| Compound | Symmetry | Theory | Result |
|---|---|---|---|
| trigonal In₂Mg₂SeS₄ | P3̄m1, No. 164 | Boltzmann equation in r2SCAN+rVV10 | proportion of κ_L due to wave-like phonon tunnelling at 300 K (Boltzmann equation, r2SCAN) 2.46 %; ratio of maximum to minimum directional lattice thermal conductivity at 300 K from the Boltzmann transport equation with the r2SCAN functional 5.61; lattice thermal conductivity along the least conductive direction at 300 K (BTE, r2SCAN) 1.61 W/m-K; mean relative spectral width of the phonon modes at 300 K from Boltzmann transport theory at the r²SCAN level 2.27 %; r2SCAN orientation-averaged lattice thermal conductivity κ_lat at T = 300 K (dispersion included for layered and chain crystals) 6.56 W/m-K |
| monoclinic Al₂Ca₃N₄ | C2/c, No. 15 | Boltzmann equation in r2SCAN | proportion of κ_L due to wave-like phonon tunnelling at 300 K (Boltzmann equation, r2SCAN) 9.99 %; ratio of maximum to minimum directional lattice thermal conductivity at 300 K from the Boltzmann transport equation with the r2SCAN functional 1.30; lattice thermal conductivity along the least conductive direction at 300 K (BTE, r2SCAN) 5.08 W/m-K; mean relative spectral width of the phonon modes at 300 K from Boltzmann transport theory at the r²SCAN level 1.76 %; isotropic average of the lattice thermal conductivity at 300 K at the r2SCAN level 5.75 W/m-K |